DFT results

Pb4SeS3 (Cmmm) was studied in SevenNet-0 (machine-learned potential), where its volume equals 28 Å³ per atom.
U2Ir2Tl (P4/mbm) was studied in PBEsol, where its volume equals 20 Å³ per atom.
Within PBEsol, Hf2ZnC (P63/mmc) is found to have a volume of 16 Å³ per atom.
CoNiCu6 (P3m1) was studied in EAM (force field), where its volume equals 12 Å³ per atom.
TlAlPo2 (I4/mcm) was studied in PET-MAD-S 1.6 (machine-learned potential), where its volume equals 35 Å³ per atom.
Within HSE06, Hf3AuN (Pm-3m) is found to have a volume of 17 Å³ per atom.
LuAlLa6O2 (Pmma) was studied in PBEsol, where its volume equals 25 Å³ per atom.
NiCu3 (P4/mmm) was studied in PET-OMat-S (machine-learned potential), where its volume equals 11 Å³ per atom.
Within PBEsol, Ta3TiNb10Pd2 (Pmmm) is found to have a volume of 17 Å³ per atom.
In2PAs (Pmn21) was studied in PET-MAD-S 1.6 (machine-learned potential), where its volume equals 27 Å³ per atom.
BaSrPd2P2 (P-3m1) was studied in r²SCAN+SOC, where its volume equals 23 Å³ per atom.
Within PET-OMAD-S (machine-learned potential), MgHf2Ir3 (P4/mmm) (remark: doubtful: it relaxed to a cell whose proportions differ from the given one's by over 8%) is found to have a volume of 16 Å³ per atom.
PtCoNi2Si2 (P4mm) was studied in r²SCAN, where its volume equals 12 Å³ per atom.
RuCoAl2 (Cmmm) was studied in BLYP, where its volume equals 13 Å³ per atom.
Within PBEsol, Ni3Pd5Se8 (C2/m) is found to have a volume of 17 Å³ per atom.
Within r²SCAN, Ti2WAl (P4/mmm) is found to have a volume of 16 Å³ per atom.